A thin film exposing the (11$\bar{2}$0) face of CTa$_2$ (≈8 Å thick, Ta → Cr substitution at the outermost Ta sites) was studied in DFT-PBEsol, where its mean distance to the closest neighbouring atom equals 2.037 Å, its vertical height h between the lowest and highest atoms equals 5.976 Å and its separation between a replacement atom and the closest atom in the rest of the thin film equals 1.934 Å.
The (10$\bar{1}$1) surface of Fe$_3$GaAl (space group No. 166) (16.7 Å thick film) was studied in DFT-PBEsol, where its mean distance to the closest neighbouring atom equals 2.422 Å, its distance between the top and bottom atomic planes of the slab equals 15.60 Å and its shortest interatomic contact equals 2.306 Å.
The (100) surface of La$_5$IrGa$_2$ (space group No. 55) (11.9 Å thick film) was studied in DFT-r2SCAN, where its mean distance to the closest neighbouring atom equals 2.968 Å, its distance between the top and bottom atomic planes of the slab equals 10.93 Å and its shortest interatomic contact equals 2.676 Å.
Within DFT-PBEsol, a (110) film of Fr2Se (about 15 Å thick, with Rb for the outermost Fr) is found to have a mean distance to the closest neighbouring atom of 3.522 Å, a vertical height h between the lowest and highest atoms of 11.48 Å and a separation between a replacement atom and the closest atom in the rest of the thin film of 3.475 Å.
Within DFT-r2SCAN, the (100) surface of TiAl3N4 (space group I4/mmm) (6.2 Å film) is found to have a mean distance to the closest neighbouring atom of 2.005 Å, a distance between the top and bottom atomic planes of the slab of 4.288 Å and a shortest interatomic contact of 1.977 Å.
Within DFT-HSE06, the (001) surface of RbSb (space group No. 19) (6.4 Å thick film) is found to have a mean distance to the closest neighbouring atom of 3.234 Å, a distance between the top and bottom atomic planes of the slab of 5.041 Å and a shortest interatomic contact of 2.872 Å.
Within DFT-PBEsol, a thin film exposing the (100) face of SrRhZn (approximately 9 Å thick, indexed in the ordered unit cell, with Co on the outermost Rh sites) is found to have a mean distance to the closest neighbouring atom of 2.560 Å, a vertical height h between the lowest and highest atoms of 6.928 Å and a separation between a replacement atom and the closest atom in the rest of the thin film of 2.342 Å.
Within DFT-r2SCAN, the (100) surface of ZrTiZnGa (space group No. 119) (4.1 Å thick film) is found to have a mean distance to the closest neighbouring atom of 2.701 Å, a distance between the top and bottom atomic planes of the slab of 2.336 Å and a shortest interatomic contact of 2.644 Å.
Within DFT-r2SCAN, the (11-20) surface of InGeTe2 (space group R-3m) (8.5 Å film) is found to have a mean distance to the closest neighbouring atom of 2.829 Å, a distance between the top and bottom atomic planes of the slab of 6.882 Å and a shortest interatomic contact of 2.749 Å.
Within DFT-HSE06, the (100) surface of GaAl4N5 (space group I-4) (10.4 Å film) is found to have a mean distance to the closest neighbouring atom of 1.862 Å, a distance between the top and bottom atomic planes of the slab of 9.889 Å and a shortest interatomic contact of 1.812 Å.
Within DFT-r2SCAN, the (11$\bar{2}$0) surface of CuFeSb (space group No. 160) (6.1 Å thick film) is found to have a mean distance to the closest neighbouring atom of 2.470 Å, a distance between the top and bottom atomic planes of the slab of 5.469 Å and a shortest interatomic contact of 2.317 Å.
A (110) film of TiMnRhGe (about 13 Å thick, with Si for the outermost Ge) was studied in DFT-PBEsol, where its mean distance to the closest neighbouring atom equals 2.515 Å, its vertical height h between the lowest and highest atoms equals 10.52 Å and its separation between a replacement atom and the closest atom in the rest of the thin film equals 2.497 Å.
The (10$\bar{1}$0) surface of Be$_3$ZnCd$_2$Se$_3$Te$_3$ (space group No. 157) (6.1 Å thick film) was studied in DFT-PBEsol, where its mean distance to the closest neighbouring atom equals 2.314 Å, its distance between the top and bottom atomic planes of the slab equals 4.268 Å and its shortest interatomic contact equals 2.136 Å.
Within DFT-PBEsol, a thin film exposing the (110) face of Ru$_2$Rh$_2$NiAl$_5$ (≈8 Å thick, Ru → Pt substitution at the outermost Ru sites) is found to have a mean distance to the closest neighbouring atom of 2.516 Å, a vertical height h between the lowest and highest atoms of 6.482 Å and a separation between a replacement atom and the closest atom in the rest of the thin film of 2.544 Å.
Within DFT-r2SCAN, the (10$\bar{1}$0) surface of La$_3$ZnIn$_2$ (space group No. 164) (9.4 Å thick film) is found to have a mean distance to the closest neighbouring atom of 3.222 Å, a distance between the top and bottom atomic planes of the slab of 7.555 Å and a shortest interatomic contact of 3.162 Å.
The (100) surface of Nb3Al8 (space group C2/m) (9.2 Å film) was studied in DFT-r2SCAN, where its mean distance to the closest neighbouring atom equals 2.683 Å, its distance between the top and bottom atomic planes of the slab equals 8.426 Å and its shortest interatomic contact equals 2.637 Å.